When intact adsorbed SiMe2(NMe2)2 on a-Si3N4 with 4.3 NH2/nm² and 4.3 NH/nm² (coverage 0.86 per nm²) is calculated with r²SCAN on r²SCAN+rVV10 geometries (remark: one small patch, and a learned potential made the glass; the surface is metastable, as it has a lower form), the vacuum level with the adsorbate relative to that of the adsorbate-free surface is -0.14 eV.
We ran harmonic transition-state theory on rev-vdW-DF2 on Si3H8* → SiH3SiH2SiH2* + H* on Cl-precovered, Si-terminated TaSi2(10-12) (9.2 Cl/nm²) (1.53 nm² cell) (remark: this method missed its lab check on clean surfaces' barriers; the layer has a lower arrangement that the search missed; the surface itself rearranges; the layer rearranges into a higher form than its reference, and a lower one may exist; may include a further rebuilding of the surface; the layer is metastable; getting through the layer probably has a higher barrier) and found that its log10 γ (reaction probability per gas-phase collision with the surface, no blocking by the layer, 300 °C) is -10.5.
We ran HSE on Sr-substituted polar orthorhombic Hf0.5Zr0.5O2 with Sr on 3.12% of cation sites, having compensating vacancies on 1.56% and uncompensated vacancies on 3.12% of its O sites (stress-free, one quasi-random Zr16Hf15SrO61 cell, single domain, axis 1 the long one and 3 along the polarization as counted from fluorite) (remark: not checked against measurements) and found that its stiffness tensor element c11 is 332 GPa, its stiffness tensor element c22 is 383 GPa, its stiffness tensor element c33 is 375 GPa, its stiffness tensor element c23 is 125 GPa, its stiffness tensor element c13 is 102 GPa and its stiffness tensor element c12 is 131 GPa.
We ran r²SCAN+rVV10 on one triplet O2 molecule in amorphous GeS2 network (at one cell's bottleneck, centred 2.42 Å from the nearest atom of the undisturbed glass, closest contact O to S 2.94 Å) (remark: a learned potential made the glass; the search can miss sites where the gas takes an electron or reacts; the top is approximate, as no saddle converged) and found that its hop length is 4.4 angstrom, its maximum net displacement of a glass atom in the jump over the barrier is 0.4 angstrom, its hopping barrier for that one jump from its shallower minimum, using coarser settings is 0.08 eV and its energy barrier for that single jump from its lower-energy side at coarser settings is 0.50 eV.
When a substitutional Al impurity at the Y site (AlY) in cubic Y2O3 (charge -1, spin 1/2, on the Y site with 6 O at a mean 2.28 Å, about C1 symmetry) is calculated with r²SCAN on HSE06 geometries, the integrated spin density summed over all Al sites is 0.00 electrons, the integrated spin density summed over all O sites is 0.38 electrons and the integrated spin density summed over all Y sites is 0.61 electrons.
We ran r²SCAN on Mg at an W site in a-W50Si20N30 (mean over sites) (remark: a learned potential made the glass) and found that its QTAIM charge of Mg is 1.67 e, its volume of the Bader basin of Mg is 4.9 Å^3, its local moment on the Mg atom is 0 μB and its nearest-neighbour distance from Mg is 2.04 angstrom.
We ran HSE06 on r²SCAN geometries on a Ga atom (neighbours O at 1.82, 1.86 and 1.88 Å; nearest metal Ga at 2.67 Å; 2.57 Å from the defect) with the most spin in its sphere at an O vacancy holding one H (charge 0; as H on metal; the missing O was bonded to 2 Ga and 1 Zn; nearest metals Ga at 1.8 Å, Zn at 2.0 Å, Ga at 2.2 Å, Ga at 2.6 Å and Ga at 2.8 Å) in amorphous Ga-Zn oxide (Ga:Zn = 5:1) (remark: a learned potential made the glass; it may ionize in a larger cell; this form is never the stable one in HSE06) and found that its s-channel spin population in the atom's projector augmented-wave sphere is 0.092 electrons, its p component of the local spin magnetization in the PAW sphere is 0.087 electrons and its d-projected spin population within the atomic PAW sphere is 0.018 electrons.
We ran HSE06 ΔSCF on a C atom (bonded to 4 Si at 1.86 to 1.91 Å; 3.1 Å from the defect's centre; 3.8 Å into the 4H-SiC from the interface at the Si face (0001) of 4H-SiC) at a C vacancy (charge +2; 6.4 Å into the 4H-SiC from the interface at the Si face (0001) of 4H-SiC) in a stack of SiO2 on the {0001} faces of 4H-SiC (remark: atoms' shifts narrowly missed their lab check; one small model of the interface) and found that its change in the same atom's C 1s binding energy on introducing the defect is 0.92 eV.
When the reaction O-Zr(C5H5)(OH)2* + H2O → O-Zr(OH)3* + CpH (co-reactant's ligand exchange; following O-H* + ZrCp(NMe2)3 → O-Zr(C5H5)(NMe2)2* + HNMe2 and then O-Zr(C5H5)(NMe2)2* + H2O → O-Zr(C5H5)(NMe2)(OH)* + HNMe2 and then O-Zr(C5H5)(NMe2)(OH)* + H2O → O-Zr(C5H5)(OH)2* + HNMe2; the grafted Zr is bonded to one O of the surface) on α-cristobalite SiO2(101) with 4.9 single silanols per nm² (1.63 nm² cell) is calculated with transition-state theory on r²SCAN+rVV10 (remark: this method missed its lab check on barriers; a higher saddle may lie on the way; a lower path may exist), the lg(r/s⁻¹) per vacant site for reaction from the gas phase at 100 °C and 1 Torr is -0.6, the lg(r/s⁻¹) per vacant site for reaction from the gas phase at 200 °C and 1 Torr is 0.0, the lg(r/s⁻¹) per vacant site for reaction from the gas phase at 300 °C and 1 Torr is 0.4, the lg(r/s⁻¹) per vacant site for reaction from the gas phase at 400 °C and 1 Torr is 0.6, the log10 of the rate constant (s⁻¹) for reaction from the adsorbed state at 100 °C is 0.2 and the log10 of the rate constant (s⁻¹) for reaction from the adsorbed state at 200 °C is 2.9.
We ran PW6B95-D3(BJ)//ωB97X-D3(BJ) on the gas-phase silylation Rh(hfac)(CO)2 + SiHCl3 → Rh(SiCl3)(CO)2 + Hhfac (Hhfac: hexafluoroacetylacetone (enol), hfac: hexafluoroacetylacetonate) (remark: not checked against measurements; an atom bridges the metal and another atom in the product) and found that its reaction enthalpy ΔH_r (298 K) is 87.6 kJ/mol.
We ran HSE on H at an interstitial site next to a substitutional Zn impurity at the Ga site (H_i–Zn_Ga) in GaP (in its lowest form at each charge) (remark: the pair may not be bound; not checked against measurements) and found that its ΔE^f (q = -2, E_F = E_v, hydrostatic, ΔV/V_0 = -1.5%) is 25 meV, its ΔE^f (q = -2, E_F = E_v, hydrostatic, ΔV/V_0 = +1.5%) is -31 meV, its ΔE_f at -2% biaxial strain in the (001) plane, lowest-energy defect orientation, q = -2, E_F = E_VBM is -132 meV, its ΔE_f at +2% biaxial strain in the (001) plane, lowest-energy defect orientation, q = -2, E_F = E_VBM is -326 meV, its change in defect formation energy at -1% strain under uniaxial stress along [110] for charge state -2, most favorable orientation, Fermi level at the VBM is -121 meV and its change in defect formation energy at +1% strain under uniaxial stress along [110] for charge state -2, most favorable orientation, Fermi level at the VBM is -86 meV.
When Mo at the Σ3 (112)[1-10] symmetric tilt grain boundary in fcc Cu (one solute atom per 0.63 nm²) is calculated with GGA-PBEsol (remark: only its sign in r2SCAN was checked against measurements), the change in ideal work of separation per segregant atom, Rice-Wang thermodynamic model, segregant remaining at its as-fractured site (negative if embrittling) is 0.77 eV.
When a substitutional Si impurity at the Al site next to a substitutional Li impurity at the Al site (SiAl–LiAl) in AlN (charge 0, spin 1/2, about C1 symmetry, nucleus: Si with 4 N at 1.71 to 1.80 Å, part of the defect, 3.78 Å from the atom with the most spin) is calculated with DD-PBE0 on HSE06 geometries (remark: the isotropic part lacks core polarization), the ²⁹Si Fermi contact term is 1.00 MHz and the axial spin-dipolar term b of the ²⁹Si A-tensor (A∥ = a_iso + 2b) is -0.25 MHz.
When the Mn_Ru-H_i pair in Ru (P63/mmc) (96-site supercell) is calculated with PBEsol on rescaled r²SCAN geometries (remark: not checked against measurements; the functionals find different magnetic states; only an order of magnitude, with no vibrational entropy), the log₁₀ K_pair at 100 °C (dilute-limit equilibrium ratio of pair concentration to the product of isolated-solute concentrations, all per host atom) is 2.4 and the log₁₀ K_pair at 400 °C (dilute-limit equilibrium ratio of pair concentration to the product of isolated-solute concentrations, all per host atom) is 1.8.
When the gas-phase dissociative electron attachment e⁻ + TaEtCl4 → TaEtCl3 + Cl⁻ is calculated with CCSD(T)//ωB97X-D3(BJ) (remark: not checked against measurements), the 0 K thermochemical threshold energy is 0.34 eV.
When a free-standing wurtzite (P6_3mc) ZnO(0001) slab with 6 cation layers (2×2 cell, with 1 × (OH⁻ added on the positive face and H⁺ added on the negative face) per 36 Å² cell) is calculated with r²SCAN+rVV10 (remark: not checked against measurements; unsure, as the film's gap is nearly or fully closed in r2SCAN+rVV10; rough), the E(triplet) − E(singlet) is 1.8 eV.